rev-vdW-DF2 + harmonic transition-state theory run on inward diffusion of P at the Cu(100) surface, 1.7 P atoms/nm², from its most stable site on the surface to that 2.15 to 4.3 Å deep (remark: not checked against measurements; the saddle leads to a state with a displaced host atom) finished: common logarithm of the first-order rate constant (s⁻¹) at 200 °C = -21.8, common logarithm of the first-order rate constant (s⁻¹) at 300 °C = -15.8, common logarithm of the first-order rate constant (s⁻¹) at 400 °C = -11.6
r2SCAN+rVV10 run on adsorbate-free Si(100) with tilted dimers in a p(2×2) arrangement, band of the antisymmetric Si-C stretch of CH3 bonded to Si (mixed with the rock of CH3 bonded to Si; the lower in wavenumber of 2 such; one mode per cell) at the reacting site after the step SiMe3Cl → SiMe3* + Cl*, supercell cross-section 1.2 nm² (remark: the product may have lower forms) finished: vibrational frequency in the harmonic approximation = 690 cm^-1, harmonic wavenumber ν̃ of the deuterated analogue (D instead of H) = 544 cm^-1
PBE0-D3(BJ)//ωB97X-D3(BJ) run on gas-phase dissociative electron attachment e⁻ + LaCl2(OSiMe3) → LaCl(OSiMe3) + Cl⁻ (remark: not checked against measurements) finished: 0 K thermochemical threshold energy = 1.68 eV
rev-vdW-DF2 run on solid La(C13H28N3)(C5H5)2 (C13H28N3 has SMILES CC(C)N=C([N-]C(C)C)N(C(C)C)C(C)C), molecular crystal, space group P21/c, 4 formula units per primitive cell, hypothetical packing copied from the Y analogue finished: mean distance between bonded lanthanum and nitrogen atoms = 2.473 Å, mean distance between bonded lanthanum and carbon atoms = 2.836 Å, closest intermolecular C···H contact = 2.61 Å, shortest nonbonded H...H distance between molecules = 2.28 Å, shortest nonbonded C...C distance between molecules = 3.58 Å, closest intermolecular La···C contact = 4.36 Å
r2SCAN+rVV10 run on amorphous-phase Na2Si2O5, one H2O molecule, at one cell's bottleneck, in a ring of 4 Na, 2 Si and 6 O atoms, centred 1.45 Å from the nearest atom of the undisturbed glass, closest contact H to O 1.53 Å, at the transition state (remark: a learned potential made the glass; bonds of the glass change; for the intact gas, which may also react with the glass; a lower path may be missing) finished: net Bader charge on the molecule = -0.06 e, length of the molecule's longest bond = 1.014 Å, Δr_max of the host atoms = 1.72 Å, E_strain (glass) = 0.91 eV
HSE06-D3(BJ)//r2SCAN+rVV10 run on hydroxylated monoclinic HfO2(-111), with 2.3 terminal OH and 2.3 bridging OH per nm², reaction O-H* + ZnMe2 → O-ZnMe* + CH4 (first ligand exchange), 1.31 nm² cell (remark: the reference surface relaxed to a lower form) finished: calculated thin-slab E_g including surface states prior to reaction = 5.86 eV, ε_HOMO of the starting slab relative to the vacuum level = -7.54 eV, energy of the slab's lowest unoccupied state relative to the vacuum level before reaction = -1.68 eV, calculated band gap of the thin slab at the transition state (surface states included) = 5.26 eV, calculated final-state band gap E_g of the thin slab (with surface states, without any gas-phase product) = 5.46 eV, highest occupied level of the slab relative to the vacuum level after the reaction and removal of any gaseous product = -6.90 eV
PBE0-D3(BJ)/SMD//B3LYP-D4 run on aqueous oxidation of the Si-H bond of Si(OSiH3)2(SiH3)-H (a cluster model of silicon's native oxide) by H2O2 with F⁻, stepwise oxidation by 1 molar preassociated etchant with 3 added explicit waters (remark: this method missed its lab check) finished: reactant-complex free energy at 25 °C, referenced to the free reactants = 33.7 kJ/mol, ΔG‡(TS1) vs. separated reactants (Si–O formation + H transfer, 25 °C) = 52.8 kJ/mol, ΔG(INT) vs. separated reactants (adduct, 25 °C) = 44.5 kJ/mol, Gibbs free energy of TS2 (H–O formation, Si–H and O–O cleavage, H transfer) relative to the separated reactants at 25 °C = 76.1 kJ/mol, ΔG(separated reactants → product complex) at 25 °C = -430.6 kJ/mol
optB88-vdW on rev-vdW-DF2 geometries run on bare Ni(111), ordered monolayer of the phosphonic acid C18H39O3P (R-PO(OH)2 → RPO3H* + ½ H2, R = octadecyl), 3.21 molecules per nm², 1 per cell (remark: this kind of calculation missed its lab check; such changes were mostly too negative; noisy by about 0.05 eV) finished: ΔΦ = -0.93 eV
HSE06 run on wurtzite AlN in No. 186, beryllium-hafnium pair (Be_{Al}–Hf_{Al}), energetically preferred configuration in each charge state (remark: not checked against measurements) finished: lowest principal value of the elastic dipole tensor for q = +1, E_F = E_VBM (positive = expansive) = 5.1 eV, intermediate principal component of the defect elastic dipole in charge state +1, Fermi energy at the valence-band maximum, positive for a defect that expands the host = 5.5 eV, maximum eigenvalue of the elastic dipole tensor P_ij for q = +1 and E_F = E_VBM (positive = expansive) = 12.9 eV
r2SCAN+rVV10//rev-vdW-DF2 run on reaction Al(N(CH3)2)3Cl* → Al(N(CH3)2)2Cl* + N(CH3)2* on Al/Cu-terminated θ-CuAl2(101) (remark: the same calculation in rev-vdW-DF2 missed its lab check; the surface itself rearranges; the barrier may be too low, as DFT didn't follow the whole path) finished: activation energy from the adsorbed reactant = 0.15 eV
r2SCAN+rVV10 run on unsupported 8-cation-layer (101) slab cleaved from ferroelectric o-Hf0.5Zr0.5O2 (Pca21), [001] polar axis, Hf and Zr on alternating atomic planes, HF adsorbed on both surfaces at 1 per 37 Å² each (remark: not checked against measurements; it may have no barrier to the lower form; only metastable) finished: interlayer spacing between cation layers 1 and 2 (numbered from the positively polarized surface) = 1.511 Å, interlayer spacing between cation layers 2 and 3 (numbered from the positively polarized surface) = 1.942 Å, interlayer spacing between cation layers 3 and 4 (numbered from the positively polarized surface) = 1.787 Å, interlayer spacing between cation layers 4 and 5 (numbered from the positively polarized surface) = 1.859 Å, interlayer spacing between cation layers 5 and 6 (numbered from the positively polarized surface) = 1.833 Å, interlayer spacing between cation layers 6 and 7 (numbered from the positively polarized surface) = 1.904 Å
r2SCAN+rVV10 run on a shorted capacitor of wurtzite Ga0.67Sc0.33N (0001) between Ni-ended NiAl(001) electrodes, 8 cation planes thick, ordered alloy with zigzag chains of the rarer cation, CsCl-type NiAl strained to fit the film, abrupt single-domain model (remark: not checked against measurements) finished: min. principal electrode strain for lattice matching to the film (tensile > 0) = 0.2 %, electrode ε_1 (higher principal value, matched to film, tensile +) = 4.1 %